With r2SCAN meta-GGA, we obtain for Cu4Cd3GeBi4 (P-43m) a density of states within about 0.4 eV of the Fermi level of 0.339 states/eV per atom.